Calculated properties

| crystal | symmetry | system | method | remark | classical barrier to electron trapping by the defect in charge state -1, from configuration-coordinate curves [eV] | non-radiative electron-capture barrier by Marcus theory, starting from charge state -1 [eV] |
|---|---|---|---|---|---|---|
| monoclinic HfO₂ | P2₁/c | H interstitial complexed with a H interstitial, N↑ − N↓ equivalent to 1 μB at q = -1 and 0 μB at q = -2, higher-lying local minimum at q = -1 | r²SCAN | one charge is never the lowest (negative U); it has rearranged away from the named sites; the pair isn't bound at some charges; such barriers missed their lab check, and real ones can be far lower | 0.06 | 0.13 |